[MACE-MPA-0 (machine-learned potential)] Cu1 Ni2 W1 (I-4m2): second-order elastic constant C44 = 126.2 GPa, Poisson's ratio (Hill) = 0.330, aggregate compressional wave velocity V_P = 5.274 km s⁻¹, transverse sound velocity v_t of the polycrystalline aggregate = 2.659 km s⁻¹, Debye temperature Θ_D from the average sound velocity = 385.1 K
[DFT (LDA)] Al1 Au1 Se2 (P4_2/m): wavenumber of the lowest-lying optical phonon at the Brillouin zone centre (negative if imaginary) = 38.37 1/cm
[DFT-r2SCAN] HgMg4STe4 (R3m): crystal density = 4.394 g/cm³, average nearest-neighbor distance = 2.696 Å, a = 4.479 Å, unit-cell parameter c = 54.83 Å, mean distance between the Mg site and its first-shell neighbors = 2.721 Å
[DFT-r2SCAN] Pd4 Se1 (P-42_1c), uniaxial ε_[001] = +3.6%, ε_⊥ = 0: average nearest-neighbor distance = 2.478 Å, shortest Se–neighbor distance in the first coordination shell = 2.478 Å, longest Se–neighbour distance in the first coordination sphere = 2.557 Å
[DFT-r2SCAN] CaZn3SeTeS2 (Pmm2): static dielectric constant κ = 9
[SevenNet-l3i5 (machine-learned potential)] LaRuRhP2 (I-4m2): E_f = -1.1 eV atom⁻¹
[DFT-r2SCAN] Ta2WMoP4 (Pmm2): DOS within ~0.2 eV of E_F = 0.368 states/eV per atom
[DFT-HSE06] Re1 V3 (P4/mmm): E_f = -0.3 eV atom⁻¹
[DFT-PBEsol] Cu3 S3 Ta1 Te1 (R3m), [0001]–[1-100] shear strain: +2.25%: wavenumber of the lowest-lying optical phonon at the Brillouin zone centre (negative if imaginary) = 79.46 1/cm
[MACE-MPA-0 (machine-learned potential)] HfTiTaN3 (I4mm): second-order elastic constant C44 = 86.17 GPa, Poisson's ratio (Hill) = 0.323, aggregate compressional wave velocity V_P = 6.240 km s⁻¹, transverse sound velocity v_t of the polycrystalline aggregate = 3.191 km s⁻¹, Debye temperature Θ_D from the average sound velocity = 480.7 K
[DFT-PBEsol] ordered Cd0.6Mg0.4S0.2Te0.8 (R3m): wavenumber of the lowest-lying optical phonon at the Brillouin zone centre (negative if imaginary) = 21.52 1/cm
[DFT (LDA)] As1 Ga6 N2 P2 Sb1 (P1), in the unit cell of Al6N2P2SbAs: DOS within ~0.4 eV of E_F = 0.070 states/eV per atom